Calculations on the gas-phase reaction Zn(C2H5)(acac) → ZnH(acac) + C2H4 (acac: acetylacetonate) with rev-vdW-DF2//PBE0-D3(BJ) (remark: the same calculation in ωB97M-V missed its lab check) yield a 298 K enthalpy of reaction of 92.5 kJ mol⁻¹. Calculations on a peroxide defect (q = +2) formed by hole self-trapping in amorphous In-Ga oxide with In:Ga = 1:2 (on atoms within a few Å of an O site of the highest valence state, which started with Ga bonds of 1.85, 1.89 and 1.92 Å, for E_C − E_F = 0, perfect film taken as zero) with DD-PBE0 (remark: a learned potential made the glass; not checked against measurements, and a related check on crystals missed; one site in one model) yield an E_f (q = +2) of 4.41 eV. Calculations on an interstitial Ti atom in monoclinic HfO2 (total magnetic moment 1 μB for q = +3 and 0 μB for q = +2) with DFT-HSE06 (remark: the spin is unsure; the host also self-traps holes; such barriers missed their lab check, and real ones can be far lower) yield a classical thermal barrier for hole capture from the 1D configuration-coordinate model, starting charge state +2 of 1.94 eV and a Marcus hole-capture barrier, q = +2 of 1.33 eV. Calculations on gaseous TiCpMe (name: (cyclopentadienyl)(methyl)titanium) with PBE0-D3(BJ)//ωB97X-D3(BJ) (remark: not checked against measurements) yield a vertical ionization energy of 6.27 eV, an adiabatic ionization energy of 6.15 eV and a vertical EA of 0.26 eV. With DFT-HSE06, we obtain for Si substituting for Al in alpha-Al2O3 (lowest-energy configuration for each charge state) (remark: not checked against measurements) a lowest principal elastic dipole moment at charge +1 and E_F = E_v (positive sign: defect expands the lattice) of -7.2 eV, an intermediate principal value of the force dipole tensor (elastic dipole, positive for dilation of the crystal) in the +1 charge state, E_F at the valence band top of -7.2 eV and a P_1 in the +1 charge state for E_F = E_v (elastic dipole principal values ordered P_1 ≥ P_2 ≥ P_3, positive for dilatation of the crystal) of 1.6 eV. Calculations on Te at the Σ5 (310)[001] symmetric tilt grain boundary in fcc Ag (substituting for Ag 1.8 Å from the boundary plane, one solute atom per 1.07 nm²) with DFT-r2SCAN (remark: this method missed its lab check) yield a solute segregation energy, referenced to a substitutional site in bulk Ag (negative values favour segregation) of -0.29 eV. Calculations on gaseous Mo(OAc)2 (name: bis(acetato)molybdenum) with binary-encounter-Bethe (BEB) theory on Hartree-Fock orbitals with an ωB97M-V threshold (remark: not checked against measurements; Hartree-Fock's electronic state may differ from DFT's) yield a peak total electron-impact ionisation cross-section of 18.0 Å² and an electron ionization (EI) cross-section peak energy of 89 eV. Calculations on the protonolysis reaction TaBr5(g) + HCl(g) → TaBr4Cl(g) + HBr(g) with ωB97X-D3(BJ) yield a length of the newly formed Ta–Cl bond in the first product of 2.31 Å, a Ta–Cl Mayer bond order in the first product (new bond) of 1.17, a Hirshfeld charge q(Ta) in the first product of 0.50 e, an interatomic distance R(H-Br) of the newly created bond in the second product of 1.42 Å and a Mayer bond order between the newly bonded H and Br atoms in the second product of 0.99. With r2SCAN+rVV10//rev-vdW-DF2, we obtain for CH3CNCH2(a) → CH3CNCH(a) + H(a) on IrAl(110)-Al/Ir (remark: not checked against measurements) a reaction energy with each species adsorbed separately of -0.54 eV. Calculations on CH4 adsorbed on Mo(111) with rev-vdW-DF2 yield a longest C-H bond length in the adsorbate of 1.11 Å. With rev-vdW-DF2, we obtain for HCl on Cl-precovered Ir(111) (7.8 Cl/nm²) (1.03 nm² surface supercell) (remark: the search may have missed a lower arrangement of the layer) an intramolecular Cl–H bond length of the adsorbed species of 1.31 Å. Calculations on Ir on Al's site at the coherent twin boundary on (111) in Al (Fm-3m) (relative to its site in the bulk) with PBEsol on rescaled r2SCAN geometries (VASP) (remark: not checked against measurements) yield an E_seg (hexagonal stacking, 0.0 Å from the fault midplane) of 0.006 eV, a site energy at 2.3 Å from the fault center (cubic stacking) of 0.177 eV and a site energy at 4.6 Å from the fault center (cubic stacking) of -0.028 eV. With ωB97M-V//ωB97X-D3(BJ), we obtain for the gas-phase dissociative electron attachment e⁻ + InCl2(OPh) → InCl(OPh)⁻ + Cl (remark: not checked against measurements) a thermochemical threshold E_th(0 K) of 0.29 eV. Calculations on the gas-phase reaction SiMe(NMe2)3 + HF → SiMeF(NMe2)2 + HNMe2 with transition-state theory on r2SCAN-D4//PBE0-D3(BJ) (remark: not checked against measurements; the barrier from the reactants' complex may be much higher) yield a log10 of the rate per molecule in s⁻¹ at a co-reactant partial pressure of 100 Pa and 200 °C of 0.5, a log10 of the rate per molecule in s⁻¹ at a co-reactant partial pressure of 100 Pa and 300 °C of 0.7 and a log10 of the rate per molecule in s⁻¹ at a co-reactant partial pressure of 100 Pa and 400 °C of 0.9. With DD-RSH-CAM, we obtain for K on Si's site in alpha-quartz SiO2 (P3221) (remark: this charge state isn't settled) a closest potassium–oxygen distance, charge state -1 of 2.38 Å, an off-center displacement of K (charge state -1) of 1.57 Å, a closest potassium–oxygen distance, charge state -2 of 2.33 Å, an off-center displacement of K (charge state -2) of 0.44 Å, a closest potassium–oxygen distance, charge state -3 of 2.35 Å and an off-center displacement of K (charge state -3) of 0.36 Å. Calculations on the band of the bend of NH bonded to Al and Hf (mixed with the rock of NH2 bonded to Al; the lower in wavenumber of 2 such; one mode per cell) at the reacting site after the step N-H* + Hf(NEtMe)4 → N-Hf(NEtMe)3* + HNEtMe on AlN(10-10), with one NH2 on each top Al and one H on each top N (0.9 nm² cell) with DFT-PBEsol (remark: not checked against measurements; the product may have lower forms; rough, from few k-points) yield an integrated IR absorption intensity per cell, summed over both in-plane polarisations of 200 km/mol.